Computed values

A Ga atom (neighbours O at 1.79, 1.88 and 1.99 Å; H at 1.56 Å; nearest metal Ga at 3.02 Å; 1.56 Å from the defect) at interstitial H (charge -1; as H on metal; nearest metals Ga at 1.6 Å, Ga at 3.3 Å, Zn at 3.5 Å, Zn at 3.5 Å and Ga at 3.6 Å) in low-density non-crystalline InGaZnO4 (mass density 4.75 g/cm³) was studied in HSE06 ΔSCF on r2SCAN geometries (remark: not checked against measurements; a learned potential made the glass; usually not the lowest form at this charge; includes a lasting rearrangement of the glass; without the cell's charged background, about 0.2 eV higher per unit of positive charge), where its Ga 2p core-level binding energy shift relative to the Ga average in the defect-free film equals -0.77 eV.